crystal	symmetry	method	result
Pb₂CoPoO₆	P1̄, triclinic	r2SCAN+U	nearest neighbours (Po–O) 2.05 Å; nearest neighbours (Co–O) 2.07 Å; nearest neighbours (Pb–O) 2.56 Å
NaBaCrCl₆	P312, trigonal	r2SCAN+U+rVV10	nearest neighbours (Cr–Cl) 2.37 Å; nearest neighbours (Na–Cl) 2.72 Å; nearest neighbours (Ba–Cl) 3.06 Å
Sr₅Zn₂Bi₅	C2/m, monoclinic	r2SCAN+rVV10	nearest neighbours (Zn–Bi) 2.71 Å; nearest neighbours (Bi–Bi) 3.24 Å; nearest neighbours (Sr–Zn) 3.30 Å; nearest neighbours (Sr–Bi) 3.39 Å
NbO(N₂H₆)F₅·H₂O	Pnma, orthorhombic	r2SCAN+rVV10	nearest neighbours (H–O) 0.98 Å; nearest neighbours (N–H) 1.04 Å; nearest neighbours (H–F) 1.71 Å; nearest neighbours (Nb–O) 1.76 Å; nearest neighbours (Nb–F) 1.92 Å
C₆H₈N₆O₄	P1̄, triclinic	r2SCAN+rVV10	nearest neighbours (H–N) 1.01 Å; nearest neighbours (C–H) 1.09 Å; nearest neighbours (O–N) 1.23 Å; nearest neighbours (C–O) 1.24 Å; nearest neighbours (C–N) 1.33 Å
CuAuZnAl	F4̄3m, cubic	DFT (r2SCAN)	nearest neighbours (Au–Zn) 2.65 Å; nearest neighbours (Cu–Al) 2.65 Å; nearest neighbours (Cu–Zn) 2.65 Å
La₂RhSn₂	C2/m, monoclinic	DFT (r2SCAN)	nearest neighbours (Rh–Sn) 2.70 Å; nearest neighbours (La–Rh) 3.00 Å
C₆H₄Cl₃NO₂S	P2₁/c, monoclinic	r2SCAN+rVV10	nearest neighbours (C–H) 1.08 Å; nearest neighbours (C–C) 1.38 Å; nearest neighbours (O–S) 1.43 Å; nearest neighbours (C–Cl) 1.72 Å; nearest neighbours (N–Cl) 1.75 Å
KPuSn₂Cl₈	P1̄, triclinic	r2SCAN+rVV10	nearest neighbours (Sn–Cl) 2.53 Å; nearest neighbours (Pu–Cl) 2.72 Å; nearest neighbours (K–Cl) 3.04 Å
RbHgZnCl₅	C2/c, monoclinic	r2SCAN+rVV10	nearest neighbours (Zn–Cl) 2.26 Å; nearest neighbours (Hg–Cl) 2.48 Å; nearest neighbours (Rb–Cl) 3.20 Å
La₂Rh₃Au	R3̄m, rhombohedral	DFT (r2SCAN)	nearest neighbours (Rh–Au) 2.72 Å; nearest neighbours (La–Rh) 3.19 Å
SrAgBr₂Cl	P2₁/m, monoclinic	r2SCAN+rVV10	nearest neighbours (Ag–Br) 2.76 Å; nearest neighbours (Sr–Cl) 2.89 Å; nearest neighbours (Sr–Br) 3.09 Å